{"compound": "trigonal BaSi2", "space_group": "P-3m1", "method": "revPBE", "density of states N(E) averaged over approximately EF ± 0.2 eV [states/eV per atom]": 0.327, "average vF [10⁵ m/s]": 5.603}